First-principles data

HSE06 run on Li2YZr [Fm-3m, no. 225] finished: formation energy = 0.4 eV per atom
r2SCAN run on BaMoSe4 [I4_1/a, no. 88] finished: formation energy = -1.0 eV per atom
SevenNet-0 (machine-learned potential) run on GeMgO8P2 [C2/m, no. 12] finished: formation energy = -2.2 eV per atom
r2SCAN+rVV10 run on AlNbRh2 [Fm-3m, no. 225] finished: formation energy = -0.7 eV per atom
PET-OMat-S (machine-learned potential) run on HfRh2Zn [Fm-3m, no. 225] finished: formation energy = -0.8 eV per atom
SCAN run on AlSb2Zr [Amm2, no. 38] (remark: doubtful: it includes the strain energy of another functional's geometry) finished: formation energy = -0.5 eV per atom
LDA run on β-barium hexafluorozirconate (remark: doubtful: it includes the strain energy of another functional's geometry) finished: formation energy = -4.1 eV per atom
PBEsol run on InPtRhZn [Pmmm, no. 47] finished: formation energy = -0.5 eV per atom